Calculated properties

Task: estimate the r²SCAN + T-matrix result for Sn incorporated on the Si sublattice (SnSi) in β-SiC (neutral) (remark: not checked against measurements).
Answer: phonon-scattering resonance frequency f_res 4.7 THz

Q: What does DFT (PBEsol) give for Ni₃Si in the amorphous state (melt-quenched) (remark: one sample is partly crystalline; a learned potential made the glass)?
A: The mass density (ρm) is 7.87 g/cc and the volume change from the Pm-3m crystal with as many atoms (uncertain by 0.5 points or more) is 4.1 %.

Task: estimate the a mean-field microkinetic model on RPBE//rev-vdW-DF2 (worse than guessing on published processes) result for thermal ALD of Mo3Si on Si-terminated Mo3Si(110) from MoOCl4, then Si2Cl6, then H2 (doses: 10 Pa for 2 s then 100 Pa for 10 s then 100 Pa for 10 s, with 5 s purges) (remark: this model missed its lab check; some by-products' volatility is assumed; saturation is unsure, as dense layers rebuild the surface; etching; that may be false, as this functional puts deposition too far uphill; the amount may depend on the film's assumed reach; etching may be this functional's error).
Answer: net Mo atom uptake per ALD cycle at 100 °C -1.0 atoms/nm², net Si atom uptake per ALD cycle at 100 °C -0.34 atoms/nm², net Mo atom uptake per ALD cycle at 300 °C -11 atoms/nm², net Si atom uptake per ALD cycle at 300 °C -3.8 atoms/nm², net Mo atom uptake per ALD cycle at 400 °C -11 atoms/nm² and net Si atom uptake per ALD cycle at 400 °C -3.8 atoms/nm²

Q: What does BEEF-vdW on rescaled rev-vdW-DF2 geometries give for substitutional B at the Pt site 4.0 Å below the Si-terminated PtSi(011) surface (axes b < a < c, B relaxes off the site) (remark: the same calculation in rev-vdW-DF2 missed its lab check on pure metals)?
A: The substitutional incorporation energy (B source: gaseous BH₃ minus 3/2 H₂, Pt sink: crystalline Pt) is 1.56 eV.